| Formula | System | Method | Remark | Result |
|---|---|---|---|---|
| (111) surface of silicon with one F atop every top-layer Si atom | etch step (*Si)3SiF + NF3(g) → (*Si)2SiF2 + *Si(NF2) (NF3 breaking the Si-Si back bond), 1.15 nm² cell | r²SCAN+rVV10 | not checked against measurements | adsorption energy before reaction (negative if bound) -0.19 eV; reaction energy (from the separated reactants to the product, at the best site found) -1.39 eV |
| Si₀.₅Ge₀.₅(100) with each Si–Ge dimer capped by OH at Si and H at Ge, alternating sides along the row | etch step (*Ge)(*GeH)(*Si)Si(OH) + H2O(g) + H2O(g) → (*Ge)(*Si)Si(OH)2 + *GeH2 + H2O(g) (H2O breaking the Si-Ge dimer bond, with a second H2O as the proton's relay), at the Si that starts bonded to O at 1.66, Si at 2.36, Ge at 2.40 and Ge at 2.46 Å, whose 2.46 Å bond breaks, 1.22 nm² cell | transition-state theory on r²SCAN+rVV10 | this method missed its lab check on barriers; a higher saddle may lie on the way; one random arrangement of the alloy | log10 of the rate constant of crossing the barrier in s⁻¹ (from the adsorbed state, 25 °C) -6.1; log10 of the rate constant of crossing the barrier in s⁻¹ (from the adsorbed state, 250 °C) 1.1 |
| pristine Ir(111) | ordered monolayer of the alcohol C4H10O (R-OH → RO* + ½ H2, R = butyl) | optB88-vdW on rev-vdW-DF2 geometries | this kind of calculation missed its lab check | packing density with the lowest energy per molecule (out of 3.93, 4.49 and 5.24) 5.24 molecules/nm² |
| B3-type GaN with cation-site occupancies of 16.7% Be and 16.7% Hf | stress-free, one quasi-random Ga32Be8Hf8N48 cell | r²SCAN+rVV10 | - | effective coordination number of N 3.9; mean bond length of N 1.938 Å |
| metathesis reaction HfH₃Cl + AlH₃ → HfH₄ + AlH₂Cl in the gas phase | - | ωB97M-V//ωB97X-D3(BJ) | not checked against measurements | reaction enthalpy at 298 K 59.3 kJ/mol; Gibbs energy of reaction at 100 °C and 1 bar 59.9 kJ/mol; Gibbs energy of reaction at 200 °C and 1 bar 60.1 kJ/mol; Gibbs energy of reaction at 300 °C and 1 bar 60.2 kJ/mol; Gibbs energy of reaction at 400 °C and 1 bar 60.4 kJ/mol |
| the aqueous cleavage of the Si-Si bond of SiF3-Si(SiH3)(GeH3)2 (a cluster model of SiGe) by HF | 3 further explicit waters, etchant at 1 mol/L, associative path | ωB97M-V/SMD//B3LYP-D4 | this method missed its lab check; B3LYP-D4 and ωB97M-V disagree, so the saddle may be misplaced; a lower path may exist | gas-phase electronic part of the Gibbs energy barrier at 25 °C 74.9 kJ/mol; continuum solvation part of the Gibbs energy barrier at 25 °C -44.6 kJ/mol; zero-point part of the Gibbs energy barrier at 25 °C 4.0 kJ/mol; thermal enthalpy part of the Gibbs energy barrier at 25 °C 1.8 kJ/mol; entropic (-TΔS) part of the Gibbs energy barrier at 25 °C 47.3 kJ/mol |
| amorphous indium gallium zinc oxide with an atomic ratio of In:Ga:Zn = 2:3:1 | In atom (with a share of the trapped electrons; neighbours O at 2.11, 2.12 and 2.12 Å; nearest metal In at 2.70 Å; 3.25 Å from the defect) at interstitial H (charge -1; as a hydroxyl; nearest metals Ga at 2.4 Å, Ga at 2.5 Å, In at 2.6 Å, Ga at 2.8 Å and In at 3.2 Å) | LAK ΔSCF on r²SCAN geometries | not checked against measurements; a learned potential made the glass; the structure isn't a minimum in HSE06; metals trap two of the electrons, and in HSE06 such forms are almost never as stable as charge +1; without the cell's charged background, about 0.2 eV higher per unit of positive charge | core-level In 3d binding-energy shift (relative to its element's mean in the defect-free film) -0.32 eV |
| hexagonal germanium dioxide | complex formed by Al on the Ge site and Al on the Ge site, charge -1, spin 1/2, about C1 symmetry, nucleus: Ge with 4 O at 1.71 to 1.76 Å, 3.97 Å from the atom with the most spin | DD-PBE0 on HSE06 geometries | the isotropic part lacks core polarization | isotropic ⁷³Ge hyperfine coupling a 0.88 MHz; axial ⁷³Ge hyperfine coupling b (A∥ = a + 2b) -0.06 MHz |